ordered SiSe₀.₅S₁.₅ (Cm, #8); r²SCAN+rVV10; stiffness matrix element C46 2.7 GPa
Fr₂PuCl₆ (P-3m1, #164); r²SCAN+rVV10 shifted to the HSE06 gap; refractive index in the long-wavelength limit 1.78; high-frequency dielectric constant 3.16; RI at 589 nm 1.81; long-wavelength birefringence 0.003; optical birefringence at 589 nm 0.007; Abbe no. 26